At the PBEsol level, GeSi2 in P-3m1 (-3.6% biaxial strain in the (0001) plane) shows a strain component in the direction normal to (0001) of 1.838 %.

At the PBEsol level, InScN2 in P3m1 (+2% biaxial strain in the (0001) plane) shows a strain component in the direction normal to (0001) of -3.170 %.

At the PBEsol level, ordered In1.5Al0.5O3 in R3, rhombohedral (-0.8% (0001) biaxial strain) shows a strain component in the direction normal to (0001) of 0.750 %.

At the PBE+D3(BJ) level, YLaGeI2 in R3m, rhombohedral (+1% (0001) biaxial strain) shows a strain component in the direction normal to (0001) of -0.728 %.

At the PBE+D3(BJ) level, ordered W0.75Mo0.25S2 in P-6m2, hexagonal (+1.5% (0001) biaxial strain) shows a strain component in the direction normal to (0001) of -0.487 %.

At the PBEsol level, AlInO3 in R3, rhombohedral (-1.5% (0001) biaxial strain) shows a strain component in the direction normal to (0001) of 0.995 %.

At the PBE level, AlVC2 in P3m1 (+1% biaxial strain in the (0001) plane) shows a strain component in the direction normal to (0001) of -0.954 %.

At the LDA level, GaInAsSb in R3m, rhombohedral (+3% (0001) biaxial strain) shows a strain component in the direction normal to (0001) of -1.813 %.

At the r²SCAN+D3(BJ) level, ordered GaTe0.5Se0.5 in R3m, rhombohedral (-1.2% (0001) biaxial strain) shows a strain component in the direction normal to (0001) of 0.770 %.

At the PBEsol level, LiNbO3-type SnMnO3 (-1% (0001) biaxial strain) shows a strain component in the direction normal to (0001) of 1.132 %.

According to PBEsol, Co3Mn in R-3m, rhombohedral (-0.5% (0001) biaxial strain) has a strain component in the direction normal to (0001) of 0.317 %.

At the r2SCAN level, Pt6GeSi2 in P-6 (+1.5% biaxial strain in the (0001) plane) shows a strain component in the direction normal to (0001) of -2.327 %.